Computed values

Formula; Case; Method; Remark; Result
gaseous TaS2; name: tantalum disulfide; ωB97M-V//ωB97X-D3(BJ); "not checked against measurements; spin-contaminated"; "EA_vert 2.41 eV; AEA 2.50 eV; E(neutral) − E(anion) at the anion's equilibrium geometry 2.69 eV"
gaseous IrOI2; name: diiodooxoiridium; CCSD(T)//ωB97X-D3(BJ); "not checked against measurements; probably a little low, as the bonds to iodine come out too short"; "EA_vert 2.51 eV; E(neutral) − E(anion) at the anion's equilibrium geometry 3.13 eV"
gaseous Se(NH2); name: amidoselenium; ωB97M-V//ωB97X-D3(BJ); not checked against measurements; "EA_vert 0.84 eV; AEA 1.31 eV; E(neutral) − E(anion) at the anion's equilibrium geometry 1.61 eV"
gaseous GeMeI2; name: diiodo(methyl)germanium; B2GP-PLYP-D3(BJ)//ωB97X-D3(BJ); "not checked against measurements; probably a little low, as the bonds to iodine come out too short"; "EA_vert 2.14 eV; E(neutral) − E(anion) at the anion's equilibrium geometry 3.44 eV"
gaseous IrO2I; name: iododioxoiridium; PBE0-D3(BJ)//ωB97X-D3(BJ); "not checked against measurements; probably a little low, as the bonds to iodine come out too short"; "EA_vert 2.18 eV; E(neutral) − E(anion) at the anion's equilibrium geometry 2.87 eV"
gaseous FeH2(CO)2; name: dicarbonyldihydridoiron; B2GP-PLYP-D3(BJ)//ωB97X-D3(BJ); "not checked against measurements; spin-contaminated"; "EA_vert 1.45 eV; E(neutral) − E(anion) at the anion's equilibrium geometry 2.04 eV"
gaseous NiBr(NH2); name: amidobromonickel; PBE0-D3(BJ)//ωB97X-D3(BJ); not checked against measurements; "EA_vert 1.92 eV; AEA 1.96 eV; E(neutral) − E(anion) at the anion's equilibrium geometry 2.00 eV"
gaseous CoI(CO)3; name: tricarbonyliodocobalt; r²SCAN-D4//ωB97X-D3(BJ); "not checked against measurements; the double hybrid and the other functionals disagree; a ground state's spin is unsure; probably a little low, as the bonds to iodine come out too short"; EA_vert 1.80 eV